DFT results

ordered Ta0.5Nb0.5Ru (Imma) | HSE06 hybrid DFT | bulk modulus: 267 GPa
BaSe3 (Cmcm) | r2SCAN meta-GGA | electron effective mass: 0.27 electron masses